First-principles data

r2SCAN on HSE06 geometries predicts that a silicon–magnesium defect pair (Si_B–Mg_B) in h-BN (space group No. 194) (at the measured lattice, charge +1, spin 1/2, about C1 symmetry, nucleus: N with 2 B at 1.43 to 1.44 Å and 1 Mg at 2.00 Å, with the most spin) has a quadrupole coupling eQVzz/h of ¹⁴N of 3.72 MHz and a net spin on the atom (in its Voronoi cell) of 0.638 electrons.

r2SCAN on HSE06 geometries gives niobium incorporated on the gallium sublattice (Nb_Ga) in wurtzite GaN (charge 0, spin 1, about C3v symmetry, nucleus: N with 4 Ga at 1.94 to 1.96 Å, 5.07 Å from the atom with the most spin, mean of 3 alike) a quadrupole coupling eQVzz/h of ¹⁴N of -0.04 MHz and a net spin on the atom (in its Voronoi cell) of 0.004 electrons.